DFT results

SiI₂/TaSi₂(101̄2) (Si-terminated, Si precoverage 15.7 nm⁻²), periodic surface cell of 1.53 square nanometres by rev-vdW-DF2 (remark: the surface itself rearranges; the layer rearranges into a lower form than its reference; the layer is metastable) → minimum Si(ads)-Si(surf) bond distance 2.35 Å, adsorbate I–Si bond length 2.50 Å
SiH₂CH₃ adsorbed on the N(CH₃)₂-precovered, Si-terminated C54-TiSi₂(111) surface (3.7 N(CH₃)₂/nm²), periodic surface cell of 1.36 square nanometres by rev-vdW-DF2 → minimum Si(ads)-Si(surf) bond distance 2.32 Å, minimum adsorbate–surface Si–Ti distance 2.83 Å, minimum adsorbate–surface H–Ti distance 1.97 Å, adsorbate C–H bond length 1.10 Å, adsorbate C–Si bond length 1.90 Å, longest intra-adsorbate Si-H bond length 1.59 Å
SiH3SiH2 adsorbed on Si-terminated Mo3Si(110) precovered with 3.0 CO per nm², 1.35 nm² cell by rev-vdW-DF2 (remark: an adsorbate has partly split) → minimum Si(ads)-Si(surf) bond distance 2.30 Å, minimum adsorbate–surface Si–Mo distance 2.50 Å, minimum adsorbate–surface H–Mo distance 1.83 Å, longest intra-adsorbate Si-H bond length 1.69 Å, Si-Si bond length of the adsorbed species 2.72 Å